Calculated properties

We ran r²SCAN+rVV10 on B2H6/aminated m-HfO2(001) (3.8 μ-NH2 and 3.8 μ-OH per nm²) (0.95 intact molecules per nm²) (remark: not checked against measurements; the surface is metastable, as it has a lower form) and found that its adsorption energy (negative if bound) is -0.41 eV.
When Ga in place of Al at a Σ5 symmetric tilt grain boundary in FCC Al (boundary plane (210), tilt axis [001]) (32-site bicrystal (narrowest width 4.0 Å, GBs 15 Å apart) with one Ga per 0.18 nm² of GB, stretched normal to the GB plane at 0 K with the lateral cell vectors frozen, strain defined with respect to the clean GB cell's length) is calculated with r2SCAN meta-GGA (remark: not fully relaxed), the largest void radius at 18% strain (measured to the nearest nucleus) is 3.5 Å and the largest shear offset between neighbouring atoms at 18% strain is 2.8 Å.
When C on B's site next to C on N's site in h-BN in P63/mmc (at the measured lattice, charge +1, spin 1/2, about C2v symmetry, nucleus: N with 3 B at 1.43 to 1.46 Å, 2.57 Å from the atom with the most spin, mean of 2 alike) is calculated with DD-PBE0 on HSE06 geometries, the isotropic ¹⁴N hfcc is 0.84 MHz, the axial part b of the ¹⁴N hyperfine interaction (A∥ = a_iso + 2b) is 1.43 MHz, the quadrupolar coupling constant CQ for nitrogen-14 is -0.18 MHz and the atomic spin population (Voronoi partitioning) is 0.027 electrons.
We ran HSE06 on r²SCAN geometries (VASP) on Be_Al at the ISF on the (111) plane in aluminium nitride (AlN) in F-43m, No. 216 (charge state -1) (remark: not checked against measurements; uncertain by about 0.02 eV from the potential step across the fault) and found that its dopant segregation energy at the site closest to the fault plane, taken from the side of the polar fault with the lower dopant energy, negative values meaning segregation is favored is 0.234 eV and its minimum segregation energy over sites near the planar fault, for the side of the polar fault on which the defect has the lower energy, negative if bound to the fault is 0.000 eV.
When dangling bond on a silicon atom with two Si and one O nearest neighbors, in the vicinity of the HfSiO4/Si(001) interface (0.6 Å into the Si from interface 2, the lower (001) face of Si against HfSiO4, total charge 0, reaction: Si-H + H′2 → Si-H′ + HH′) is calculated with HSE06 hybrid DFT (remark: one path at one site in one model; this method missed its lab check), the ΔE‡ (forward) is 2.02 eV, the back-reaction barrier, Eb,rev is 2.03 eV and the energy of reaction (final minus initial state) is -0.01 eV.
We ran r²SCAN ΔSCF on an O atom (neighbours Ga at 1.85 Å (which has 4 O), Zn at 1.93 Å (4 O), Zn at 1.96 Å (4 O); 3.1 Å from the defect) at an O vacancy (charge 0; the missing O was bonded to 4 Zn; nearest metals Zn at 1.6 Å, Zn at 1.7 Å, Zn at 1.9 Å, Zn at 2.4 Å and Zn at 3.1 Å) in amorphous Ga-Zn oxide (Ga:Zn = 1:5) (remark: not checked against measurements; a learned potential made the glass) and found that its O 1s core-level binding energy shift relative to the O average in the defect-free film is -0.14 eV.
We ran DFT (PBEsol) on antipolar orthorhombic ZrO2 (Pbca) with 6.25% of the cations replaced by La and 3.12% of the anions by F (fully relaxed Zr30La2O62F2 supercell, one special quasi-random structure) (remark: not checked against measurements) and found that its smallest pseudocubic lattice constant is 5.072 Å, its intermediate pseudocubic lattice constant is 5.122 Å and its longest pseudocubic lattice parameter is 5.269 Å.
We ran r²SCAN ΔSCF on the V_{Ga}–V_{P} complex in gallium monophosphide (GaP) (charge -2, atom: Ga with 3 P at 2.41 to 2.49 Å and 1 Ga at 2.96 Å, 2.0 Å from the defect) (remark: such values missed their lab check, which had only other elements; one k-point can split like atoms by about 0.3 eV) and found that its ΔBE(Ga 2p) vs. defect-free bulk is -0.67 eV, its initial-state term of ΔEB(Ga 2p) (defective minus perfect crystal) is -0.53 eV and its final-state term of the Ga 2p CLS (referenced to the defect-free bulk) is -0.14 eV.
We ran r2SCAN meta-GGA on P_{i} in molybdenum mononitride (MoN) in Pnma, No. 62 (other low-energy position, P in place of a host N pushed off-site, P neighbors Mo ×6 and N ×7, P offset 0.07 Å from the nearest regular N lattice site) (remark: rough, from a coarse k-mesh) and found that its V_rel is 20.5 Å^3.
When Re on Sb's site in BiSbTe3 in P2/m (an ordered alloy) is calculated with r²SCAN+rVV10 (remark: the spin is unsure), the unpaired electron count at charge +1 is 3, the unpaired electron count at charge 0 is 2, the m_loc(Re), q = +1, PAW-sphere projection is 2.09 Bohr magnetons and the m_loc(Re), q = 0, PAW-sphere projection is 1.48 Bohr magnetons.
When a cluster of 5 Pd atoms on adsorbate-free Si(100) in the p(2×2) buckled-dimer reconstruction (lowest-energy isomer identified, without surface reaction) is calculated with rev-vdW-DF2 (remark: the same calculation in r2SCAN+rVV10 missed its lab check; an atom lies within the surface; includes the cost of raising sunken adatoms to the surface; the intact adatom is only metastable; rests on an intact structure that is metastable against reacting with the surface; the flat form isn't level), the cluster binding energy per atom vs. separated adatoms on the surface (positive = bound) is 0.24 eV and the dissociation energy for loss of one atom as an isolated adatom is 0.38 eV.
When the attack of two HF molecules in water that cleaves the Si–O bond of Si(OSiH3)(OH)F-OSiH3 (a molecular model of SiO2) (associative mechanism, not the lowest pathway located, 3 additional explicit waters, preformed etchant complex at 1 mol/L) is calculated with LC-ωPBE-D3(BJ)/SMD//B3LYP-D4 (remark: this method missed its lab check), the Gibbs free energy barrier at 25 °C (largest rise from the reactants or any preceding minimum) is 52.1 kJ/mol.
We ran r2SCAN meta-GGA on monoclinic (P21/c) HfO2 with La on 12.5% of the cation sites and compensating vacancies on 3.12% of the O sites, with the dopants filling adjacent cation planes in turn, normal to the polar phase's b axis (stress-free, Hf28La4O62 cell) (remark: not checked against measurements) and found that its smallest pseudocubic lattice constant is 5.197 Å, its intermediate pseudocubic lattice constant is 5.209 Å and its longest pseudocubic lattice parameter is 5.342 Å.
When the third intermediate in the aqueous cleavage of the Si-N bond of SiF2-NH in the ring SiF2NH(SiH2NH)3 (a cluster model of silicon nitride) by water (helped by H3PO4) (3 further explicit waters, etchant at 1 mol/L, associative path; at this point: adduct) is calculated with ωB97M-V/SMD//B3LYP-D4, the Si–N(leaving group) Wiberg bond index is 0.44, the IAO partial charge of the central Si is 1.85 e and the IAO charge on the leaving N is -0.93 e.
When defect complex of Cu_Ga and H near the interface of amorphous Al2O3 on amorphous InGaZnO4 (distance from interface 1 into the amorphous InGaZnO4: 1.9 Å) is calculated with TASK (remark: one site in one model; one charge is only metastable; the glass itself may hold the carrier; includes a wider rearrangement of the stack; its depth differs with its charge; not checked against measurements), the Fermi level above the amorphous InGaZnO4 VBM at which charge states +2 and +1 have equal formation energy is -0.85 eV.
When the third TS of the aqueous WO2(OH)-OWO2OH + HBr reaction (W-O bond-breaking pathway, cluster model of WO3) (3 further explicit waters, etchant at 1 mol/L, its parts already together, a path on which the metal first binds the new group; at this point: W-O breaks) is calculated with B3LYP-D4/C-PCM, the internuclear distance of the scissile W–O bond to the leaving group is 3.297 Å and the magnitude of the unstable-mode frequency is 74 cm-1.
We ran r2SCAN meta-GGA on an unsupported (111) film with a thickness of 0.71 nm, made of gold (Au) in Fm-3m, No. 225 (3 layers of atoms, upper face decorated with ordered nitrogen adatoms (6.8 nm⁻²), J ∥ [10-1], T = 300 K, decomposed by projected weight in spheres around the atoms) (remark: the adsorbed layer is unstable against desorbing as molecules) and found that its relative contribution of adsorbed nitrogen to the ballistic conductance is 14.4 %, its ballistic conductance projected onto layer 1 from the top, normalized to the total is 29.3 %, its ballistic conductance projected onto layer 2 from the top, normalized to the total is 24.5 % and its ballistic conductance projected onto layer 3 from the top, normalized to the total is 31.8 %.
We ran CCSD(T)//ωB97X-D3(BJ) on the dissociative (e,2e) ionization of gas-phase Mo(CO)3(PH3) to PH3⁺ and neutral Mo(CO)3 (remark: not checked against measurements) and found that its reaction threshold energy from thermochemistry at 0 K is 11.09 eV.
We ran RPBE//rev-vdW-DF2 on the reaction CH3C(O)CHCCH* → CH2C(O)CHCCH* + H* on Sc/Si-terminated ScSi(010) (axes c < a < b) and found that its activation barrier relative to the adsorbed reactant is 1.27 eV.
We ran LAK on r²SCAN geometries on an O atom (bonded to 1 In and 2 Ga; 3.77 Å from the defect) at interstitial H (charge -1; as H on metal; nearest metals In at 1.8 Å, In at 2.0 Å, Ga at 2.7 Å, In at 3.5 Å and In at 3.6 Å) in amorphous In-Ga-O with In:Ga = 2:1 (remark: such values missed their lab check; a learned potential made the glass; usually not the lowest form at this charge; includes a lasting rearrangement of the glass) and found that its oxygen-17 quadrupolar coupling C_Q is 5.04 MHz.
When Al on Si's site next to P on Si's site in ZrSiO4 in I41/amd (charge 0, Cs symmetry) is calculated with RPBE at r²SCAN's lattice, the mean separation of the defect's phosphorus atom from 4 neighbouring oxygen atoms is 1.550 Å.
When the reaction Si-O-H* + GaMe3 → Si-O-GaMe2* + CH4 (next cycle's ligand exchange; following O-H* + SiCl4 → O-SiCl3* + HCl and then O-SiCl3* + H2O → O-SiCl2(OH)* + HCl and then O-SiCl2(OH)* + H2O → O-SiCl(OH)2* + HCl and then O-SiCl(OH)2* + H2O → O-Si(OH)3* + HCl; the grafted Si is bonded to one O of the surface) on SiO2(101) (α-cristobalite, 4.9 single silanols/nm²) (calculated in a cell of 1.63 square nanometers) is calculated with r²SCAN+rVV10, the saddle-point distance R(H···C) of the bond formed in the reaction is 1.47 Å, the saddle-point distance R(Ga···O) of the bond formed in the reaction is 2.06 Å, the saddle-point distance R(O···H) of the bond broken in the reaction is 1.17 Å, the saddle-point distance R(Ga···C) of the bond broken in the reaction is 2.16 Å and the saddle-point imaginary-mode frequency (lower bound) is 1136 cm-1.
When germanium on the arsenic sublattice at the As-core 90° Shockley partial dislocation in gallium monoarsenide (GaAs) in F-43m, No. 216 (Burgers vector 1/6⟨112⟩, line along ⟨110⟩, glide plane (111), core structure: glide set, with the double-period reconstruction, one defect per 16.0 Å of line) is calculated with dielectric-dependent r²SCAN hybrid on r²SCAN geometries (remark: the same calculation in r2SCAN missed its lab check in Si; includes the potential of a charged line, which depends on the cell), the segregation energy to the dislocation for charge state -1, sign chosen so that positive means attraction is 0.94 eV.
When the gas-phase ligand exchange Si(CH3)4 + SiH3N(CH3)2 → Si(CH3)3(N(CH3)2) + SiH3CH3 is calculated with transition-state theory with Eckart tunneling on r²SCAN-D4//ωB97X-D3(BJ) (remark: not checked against measurements), the log10 k at 100 °C (high-pressure limit, k in cm³ molecule⁻¹ s⁻¹) is -46.7, the log10 k at 200 °C (high-pressure limit, k in cm³ molecule⁻¹ s⁻¹) is -40.3, the log10 k at 300 °C (high-pressure limit, k in cm³ molecule⁻¹ s⁻¹) is -36.1 and the log10 k at 400 °C (high-pressure limit, k in cm³ molecule⁻¹ s⁻¹) is -33.2.
We ran r2SCAN meta-GGA on an interstitial H atom near the interface of SiO2 with GaN(1-100) (1.3 Å into GaN from interface 2, charge +1 configuration bonded to 1 N, charge -1 configuration bonded to 3 Ga) (remark: one site in one model; the H stays a proton, with its electrons on the stack's own atoms; its depth differs with its charge; the same calculation in HSE06 missed its lab check) and found that its U_eff = E(q+1) + E(q−1) − 2E(q) at q = 0 is -0.07 eV.
We ran r²SCAN + one-dimensional multiphonon theory with HSE06 coupling on N_{O} in hexagonal lanthanum sesquioxide (M_tot = 2 μ_B at q = +3, M_tot = 1 μ_B at q = +2) (remark: one charge is never the lowest (negative U); the host also self-traps holes; such values missed their lab check badly, and real capture can be far faster) and found that its hole trapping cross-section at 300 K, direct multiphonon mechanism, trap charge +2 before capture is 4.5e-18 cm².
When a ferroelectric o-phase (Pca21) Hf0.5Zr0.5O2 (001) layer between two grounded Ti-terminated TiN (111) contacts (8 cation planes thick, ordered alloy, rock-salt TiN strained to fit the film, abrupt single-domain model, polarization counted from cubic fluorite, with Zr in place of all the outermost cations at its top interface) is calculated with r²SCAN+rVV10 (remark: not checked against measurements; electrons in the film probably pin an interface's barrier), the ΔΦBn (mean of top and bottom interfaces, up minus down polarization) is -0.09 eV.
We ran ωB97X-D3(BJ) on gaseous Zr(OMe)4(NCMe) (name: (acetonitrile)tetramethoxozirconium) and found that its shortest Zr–O bond length (central atom to ligand) is 1.933 Å, its max. central atom-ligand distance d(Zr-O) is 1.955 Å, its R_Zr–N is 2.530 Å, its N-Zr-O bond angle (min.) is 78 degrees, its maximum N-Zr-O angle is 180 degrees and its smallest angle between two Zr–O bonds at the same Zr atom is 102 degrees.
When a single N adatom on bare RuAl(110) is calculated with RPBE (remark: not checked against measurements), the Eb of the adatom relative to the free atom (negative = bound) is -5.499 eV.
We ran r2SCAN meta-GGA on the 4H polytype of SiC (P6₃mc) with cadmium substituted for 2.78% of its silicon atoms (1.3×10²¹ dopants per cm³) (periodic supercell, dopant charge state q = 0, h site next to 4 C, undoped r2SCAN cell parameters, site point group 3m, SOC not included) (remark: not checked against measurements; another form is close in energy, and other methods may prefer it; one dopant per cell can't show mixed charge states) and found that its no. of free carriers per dopant (host conduction or valence band) is 0.00.
When a shorted capacitor of wurtzite AlN (0001) between Cr(111) electrodes (8 cation planes thick, bcc Cr strained to fit the film, abrupt single-domain model, planes counted from the interface that the polarization points away from) is calculated with r²SCAN+rVV10 (remark: not checked against measurements; an electrode reconstructed), the N(EF) in cation plane 1 is 0.0057 per eV per cation, the N(EF) in cation plane 2 is 0.00058 per eV per cation, the N(EF) in cation plane 3 is 5.4e-05 per eV per cation, the N(EF) in cation plane 4 is 1.2e-05 per eV per cation, the N(EF) in cation plane 5 is 6.5e-05 per eV per cation and the N(EF) in cation plane 6 is 0.00054 per eV per cation.
When the gas-phase ligand exchange SiH(CH3)3 + Si(CH3)3(N(CH3)2) → SiH(CH3)2(N(CH3)2) + Si(CH3)4 is calculated with transition-state theory with Eckart tunneling on ωB97M-V//ωB97X-D3(BJ) (remark: not checked against measurements), the log10 k at 100 °C (high-pressure limit, k in cm³ molecule⁻¹ s⁻¹) is -49.3, the log10 k at 200 °C (high-pressure limit, k in cm³ molecule⁻¹ s⁻¹) is -42.5, the log10 k at 300 °C (high-pressure limit, k in cm³ molecule⁻¹ s⁻¹) is -38.1 and the log10 k at 400 °C (high-pressure limit, k in cm³ molecule⁻¹ s⁻¹) is -35.0.